DFT results

Compound & Space group & Theory & Energy relative to the R3c order [meV/atom] \\
\hline
ZnPbO3 & R-3, no. 148 & PBEsol & 25.62 \\